Computed values

According to r2SCAN+rVV10, a surface Al atom (bonded to 5 O; 0.6 Å below the adsorbate-free surface's top heavy atom) beside reacted Ta(NMe2)5 (split into C8H24N4Ta (on Al and O) and C2H6N (on Al)) on clean α-Al2O3(0001) surface (coverage 0.73 per nm²) (remark: other products may be lower) has a distance from Al to its nearest bonded O neighbour of 1.73 angstrom and an Al-O bond length (max) of 2.26 angstrom.